{"compound": "Pt₂SeS", "space_group": "P4̄m2", "method": "r²SCAN", "mean Pt on-site force constant [N/m]": 231, "mean Se on-site force constant [N/m]": 261, "mean S on-site force constant [N/m]": 243}
{"compound": "PdGeS", "space_group": "Pca2₁", "method": "r²SCAN", "mean Pd on-site force constant [N/m]": 203, "mean Ge on-site force constant [N/m]": 170, "mean S on-site force constant [N/m]": 160}
{"compound": "KHTeOF₄", "space_group": "P2₁", "method": "r²SCAN", "mean K on-site force constant [N/m]": 39, "mean H on-site force constant [N/m]": 257, "mean Te on-site force constant [N/m]": 488, "mean O on-site force constant [N/m]": 426, "mean F on-site force constant [N/m]": 97}
{"compound": "Cu₇Ag", "space_group": "I4/mmm", "method": "r²SCAN", "mean Cu on-site force constant [N/m]": 107, "mean Ag on-site force constant [N/m]": 152}
{"compound": "Zn₂InSbO₆", "space_group": "R3", "method": "r²SCAN", "mean Zn on-site force constant [N/m]": 148, "mean In on-site force constant [N/m]": 266, "mean Sb on-site force constant [N/m]": 561, "mean O on-site force constant [N/m]": 214}
{"compound": "AgCuSb₂Se₄", "space_group": "C2", "method": "r²SCAN+rVV10", "mean Ag on-site force constant [N/m]": 47, "mean Cu on-site force constant [N/m]": 55, "mean Sb on-site force constant [N/m]": 90, "mean Se on-site force constant [N/m]": 90}
{"compound": "VSiO(PO4)2", "space_group": "P4/ncc", "method": "r²SCAN+U", "mean V on-site force constant [N/m]": 541, "mean Si on-site force constant [N/m]": 767, "mean P on-site force constant [N/m]": 1050, "mean O on-site force constant [N/m]": 400}
{"compound": "Ag₂MnInSe₄", "space_group": "I4̄", "method": "r²SCAN+rVV10", "mean Ag on-site force constant [N/m]": 59, "mean Mn on-site force constant [N/m]": 121, "mean In on-site force constant [N/m]": 126, "mean Se on-site force constant [N/m]": 111}
{"compound": "wurtzite gallium(III) arsenide", "space_group": "P6₃mc", "method": "r²SCAN", "mean Ga on-site force constant [N/m]": 151, "mean As on-site force constant [N/m]": 180}
{"compound": "Nb₂B₃", "space_group": "Cmcm", "method": "r²SCAN", "mean Nb on-site force constant [N/m]": 299, "mean B on-site force constant [N/m]": 233}
{"compound": "SrCaZn₂F₈", "space_group": "I4̄", "method": "r²SCAN", "mean Sr on-site force constant [N/m]": 155, "mean Ca on-site force constant [N/m]": 132, "mean Zn on-site force constant [N/m]": 197, "mean F on-site force constant [N/m]": 103}
{"compound": "GaS", "space_group": "P-6m2", "method": "r²SCAN+rVV10", "mean Ga on-site force constant [N/m]": 172, "mean S on-site force constant [N/m]": 152}
{"compound": "MgZn₂BeO₄", "space_group": "I4̄2m", "method": "r²SCAN", "mean Mg on-site force constant [N/m]": 209, "mean Zn on-site force constant [N/m]": 193, "mean Be on-site force constant [N/m]": 215, "mean O on-site force constant [N/m]": 233}
{"compound": "NiAs-type cobalt monoantimonide", "method": "r²SCAN", "mean Co on-site force constant [N/m]": 136, "mean Sb on-site force constant [N/m]": 145}
{"compound": "V(BF₄)₂", "space_group": "C2/m", "method": "r²SCAN+U+rVV10", "mean V on-site force constant [N/m]": 227, "mean B on-site force constant [N/m]": 591, "mean F on-site force constant [N/m]": 237}
{"compound": "PaTiI₆", "space_group": "P3̄1m", "method": "r²SCAN+U+rVV10", "mean Pa on-site force constant [N/m]": 169, "mean Ti on-site force constant [N/m]": 87, "mean I on-site force constant [N/m]": 59}
{"compound": "HfTiS4", "space_group": "P2/m", "method": "r²SCAN+rVV10", "mean Hf on-site force constant [N/m]": 191, "mean Ti on-site force constant [N/m]": 132, "mean S on-site force constant [N/m]": 135}
{"compound": "MgTe₂O₅", "space_group": "Pbcn", "method": "r²SCAN", "mean Mg on-site force constant [N/m]": 141, "mean Te on-site force constant [N/m]": 457, "mean O on-site force constant [N/m]": 205}
{"compound": "Cd₄OF₆", "space_group": "P4₂/nmc", "method": "r²SCAN", "mean Cd on-site force constant [N/m]": 154, "mean O on-site force constant [N/m]": 181, "mean F on-site force constant [N/m]": 85}
{"compound": "Ti3B4", "space_group": "Immm", "method": "r²SCAN", "mean Ti on-site force constant [N/m]": 266, "mean B on-site force constant [N/m]": 256}
{"compound": "KSrAsO₄·8H₂O", "space_group": "I4₁md", "method": "r²SCAN", "mean K on-site force constant [N/m]": 49, "mean Sr on-site force constant [N/m]": 119, "mean H on-site force constant [N/m]": 258, "mean As on-site force constant [N/m]": 796, "mean O on-site force constant [N/m]": 438}
{"compound": "BaPt2S3", "space_group": "P41212", "method": "r²SCAN", "mean Ba on-site force constant [N/m]": 41, "mean Pt on-site force constant [N/m]": 259, "mean S on-site force constant [N/m]": 188}
{"compound": "Na3LiP2O7", "space_group": "C2221", "method": "r²SCAN", "mean Na on-site force constant [N/m]": 50, "mean Li on-site force constant [N/m]": 83, "mean P on-site force constant [N/m]": 1036, "mean O on-site force constant [N/m]": 348}
{"compound": "Ca(H2PO4)2·H2O", "space_group": "P-1", "method": "r²SCAN+rVV10", "mean Ca on-site force constant [N/m]": 132, "mean H on-site force constant [N/m]": 229, "mean P on-site force constant [N/m]": 1066, "mean O on-site force constant [N/m]": 433}